Simulation summary

At the LDA level, Pt4TeS3 [I-42m] (remark: doubtful: the cell and its end members may not have kept one structure) shows an energy of mixing ΔE_mix (reference states: PtS and PtTe, both in space group P42/mmc) of 99.55 meV per atom.